First-principles data

We ran r²SCAN on IrSi₂ (iridium silicide) in Cmce, orthorhombic and found that its ρ_calc is 9.36 g/cm³, its formation energy with respect to competing phases is 73 meV/atom, its cohesive energy Ec is 6.01 eV per atom and its D(EF) is 0.16 per eV per atom.
When the (011) surface of BaZnOS (barium zinc oxysulfide) in Cmcm, orthorhombic is calculated with r²SCAN, the γ_surf is 0.62 J m-2.
We ran r²SCAN on the (101̄1) surface of CsInO₂ (cesium indium oxide) in R3̄m, rhombohedral and found that its γ_surf is 0.25 J m-2.
When CoMn₂V₃O₈ (cobalt manganese vanadium oxide) in R3̄m, rhombohedral is calculated with r²SCAN (remark: the magnetic order is undecided), the net magnetic moment μ is 0.00 μB per atom.
We ran r²SCAN on intermetallic Ni₃Rh₂ in Immm, orthorhombic and found that its ρ_calc is 10.51 g/cm³, its formation energy with respect to competing phases is 18 meV/atom, its cohesive energy Ec is 4.93 eV per atom and its D(EF) is 0.94 per eV per atom.
When Sr₃SnNb₈O₂₄ (strontium tin niobium oxide) in P1̄, triclinic is calculated with r²SCAN, the modulus of elasticity in shear is 58 GPa and the Young's modulus E is 147 GPa.
We ran r²SCAN (on a learned potential's structures, which DFT didn't relax again where its forces were small, with any size correction from that potential's own relaxations) on gadolinium titanate pyrochlore (ion: Cu, by: interstitial, directions: 1) and found that its migration energy Em of Cu_i along the easiest route is 1.36 eV.
When AgAl2O4 in P21/m is calculated with PBEsol, the fractional area of the dominant set of symmetry-equivalent faces on the Wulff polyhedron is 74 % and the elongation of the equilibrium crystal habit is 1.01.